Q: What does hybrid DFT (HSE06) give for a Si dangling bond (backed by three C) near the interface of SiO2 on 4H-SiC(11-20) (0.8 Å into the 4H-SiC from interface 1, total charge 0, reaction: Si-H + H2O → Si-OH + H2) (remark: one path at one site in one model; the reactants have a lower arrangement; not checked against measurements)?
A: The initial state (IS) energy with the noninteracting neutral passivated defect and H₂O gas molecule as the reference is 0.01 eV.